We ran PET-MAD-S 1.6+D3(BJ) (machine-learned potential) on rhombohedral GaAlO3 (space group R3m) and found that its V/N is 10.1 Å³/atom.
When trigonal Sn3TeSe5 (space group P31m) is calculated with DFT-PBEsol, the V/N is 26.8 Å³/atom.
We ran DFT-PBE on InSc3O6 (space group Cm) and found that its V/N is 12.7 Å³/atom.
We ran PET-OMat-S (machine-learned potential) on orthorhombic Ni3Cu3Sn2 (space group Pmm2) (under an applied pressure of 4 GPa) and found that its V/N is 13.2 Å³/atom.